According to LDA on r2SCAN+rVV10 geometries, a shorted capacitor of tetragonal (P4mm) PbTiO3 (001) on SrO-ended SrRuO3(001) and under SrO-ended SrVO3(001) (17 cation planes thick, ending in TiO2, cubic perovskite SrRuO3 and cubic perovskite SrVO3 strained to fit the film, abrupt single-domain model, polarized away from the top interface, reached by spontaneous reversal from the opposite polarity) (remark: not checked against measurements; carriers spilled into the film in r2SCAN+rVV10, so barriers and fields reflect a pinned band edge, not the interface) has an out-of-plane E-field in the film (negative if depolarizing) of -3.2 MV/cm.

At the DFT-r2SCAN level, an O atom (bonded to 1 In and 3 Zn; 3.92 Å from the defect) at an O vacancy holding two H (charge +2; as one H on metal and a hydroxyl; the missing O was bonded to 3 In and 1 Zn; nearest metals Zn at 1.8 Å, In at 2.2 Å, In at 2.3 Å, In at 2.8 Å and In at 3.0 Å) in amorphous In-Zn-O with In:Zn = 1:1 (remark: not checked against measurements; a learned potential made the glass; without the cell's charged background, about 0.2 eV higher per unit of positive charge; with the core hole its sign may differ) shows an O 1s XPS binding energy shift (initial-state approximation) referenced to the mean of all O sites in the defect-free film of -0.20 eV and an initial-state oxygen 1s core-electron binding energy minus that of the same atom without the defect of 0.10 eV.

According to DFT-r2SCAN, a Ga-on-As antisite defect in GaAs (energetically preferred configuration in each charge state) has a lowest of the three principal elastic dipole components, charge -1, Fermi level pinned to the VBM (positive = lattice dilation) of -2.0 eV, a median eigenvalue of P$_{ij}$ for q = -1 and E$_F$ = E$_v$ (positive = lattice expansion) of 4.0 eV and a largest principal value of the elastic dipole tensor in charge state -1 with the Fermi level at the VBM (positive for lattice expansion) of 4.0 eV.

According to transition-state theory on RPBE//r2SCAN+rVV10, the reaction NH3 → NH2* + H* (dissociative adsorption) on W(110)-(2×1)-O surface (0.5 ML, threefold hollow sites) (periodic surface cell, 1.13 nm²) (remark: r2SCAN+rVV10 missed its lab check on barriers) has a log10 of the gas-surface reaction rate in s⁻¹ per free site at a reactant gas pressure of 1 Torr and 200 °C of -4.7, a log10 of the gas-surface reaction rate in s⁻¹ per free site at a reactant gas pressure of 1 Torr and 300 °C of -3.5, a log10 of the gas-surface reaction rate in s⁻¹ per free site at a reactant gas pressure of 1 Torr and 400 °C of -2.7, a log10[k(100 °C)/s⁻¹], starting from the adsorbed state of -1.6, a log10[k(200 °C)/s⁻¹], starting from the adsorbed state of 1.4 and a log10[k(300 °C)/s⁻¹], starting from the adsorbed state of 3.3.

According to DFT-r2SCAN, the C-F pair (interstitial C and interstitial F) in CuAl2 (I4/mcm) (θ phase structure, 96-site supercell, 3.85 Å apart, sharing 1 host neighbour, C beside 5 Al, F beside 2 Al) (remark: not checked against measurements; the interaction reaches far, so further shells and periodic images may matter) has a binding energy of the complex (positive if association is favoured) of 0.211 eV.

At the LAK ΔSCF on r2SCAN geometries level, an O atom (neighbours Ga at 1.82 Å (which has 4 O), Ga at 1.89 Å (4 O), Ga at 2.23 Å (5 O); 3.09 Å from the defect) at an O vacancy holding one H (charge -1; as H on metal; the missing O was bonded to 1 In and 2 Zn; nearest metals Zn at 1.7 Å, Zn at 1.9 Å, In at 2.3 Å, Ga at 3.3 Å and Ga at 3.7 Å) in non-crystalline In–Ga–Zn oxide with [In]:[Ga]:[Zn] = 1:2:1 (remark: not checked against measurements; a learned potential made the glass; metals trap two of the electrons, and in HSE06 such forms are almost never as stable as charge +1; without the cell's charged background, about 0.2 eV higher per unit of positive charge) shows an O 1s core-level binding energy shift relative to the O average in the defect-free film of 0.51 eV.

According to r2SCAN on HSE06 geometries, a substitutional Au impurity in C (#227) (charge -1, spin 1, about C3v symmetry, nucleus: C with 4 C at 1.52 to 1.55 Å, 3.94 Å from the atom with the most spin, mean of 6 alike) (remark: in a test radical the isotropic part was over 25% off the all-electron value) has a ¹³C Fermi contact term a of 20.2 MHz and an axial component b of the carbon-13 hyperfine tensor (A∥ = a + 2b) of 1.89 MHz.

According to DFT-PBEsol, Na at the coincidence interface of Cu(111) with N-terminated TiN(111) (one solute atom per 0.66 nm², matched at 4:3 surface cells, rotated by 30°, TiN strained by -2.4% and -2.4%) (remark: the same calculation in r2SCAN missed its lab check; an idealized interface, with no sites tried inside the TiN; the two sides sheared, so it depends on the coverage) has a Rice-Wang change in work of separation per solute atom, solute on the Cu fracture surface (negative if embrittling) of -1.59 eV.

At the LC-ωPBE-D3(BJ)/SMD//B3LYP-D4 level, water attack that cleaves the Hf–N bond of the oxidized hafnium nitride surface model HfF$_3$-NHHf(OH)$_3$ in an aqueous medium (model with 3 extra explicit waters, bond hydrolysis in pure water) (remark: this method missed its lab check; includes the metal's uptake of water; the metal may hold too few waters; forms with a further bridge, which can be much lower, were left out) shows a Gibbs energy change ΔG for forming the prereaction complex from the separated reactants at 25 °C of -205.4 kJ mol⁻¹, a transition-state Gibbs energy with respect to the separated reactants (Hf–N scission, 25 °C) of -140.1 kJ mol⁻¹ and a Gibbs free energy of the product complex relative to the separated reactants at 25 °C of -235.5 kJ mol⁻¹.

According to rev-vdW-DF2, an interstitial F atom beneath the IrSi(011) surface with Si termination (cell convention b < a < c, F, 1.3 nm⁻², most stable site with depth d ≤ 2.15 Å) (remark: a host atom moved far off its site) has a vibrational wavenumber of F in the frozen host (lowest of its three modes) of 156 1/cm, a middle of the three vibrational frequencies of F (host atoms fixed) of 233 1/cm and a highest of the three F normal-mode frequencies in a rigid host of 475 1/cm.

According to DD-r2SCAN, As on Si's site next to C on O's site in α-quartz SiO2 (P3221) (net spin 1 μB at charge +2 and 0 μB at charge +1) (remark: it has rearranged away from the named sites; the same atoms are lower as another defect; such values missed their lab check) has a ΔE$_{rel}$ at q = +2, initial geometry q = +1 of 1.34 eV, a Huang–Rhys factor in charge state +2, starting from the geometry of charge state +1 of 37, a 1D effective phonon energy ħΩ, charge +2, +2/+1 CCD of 30 meV, a ΔE$_{rel}$ at q = +1, initial geometry q = +2 of 1.66 eV, a Huang–Rhys factor in charge state +1, starting from the geometry of charge state +2 of 38 and a 1D effective phonon energy ħΩ, charge +1, +2/+1 CCD of 38 meV.

According to HSE06 at r2SCAN's lattice, a F-for-C substitution paired with a Ge-for-Si substitution in 4H-SiC (4H, q = -1, C1 defect symmetry) has a F-Si bond distance at the defect site of 1.629 angstrom.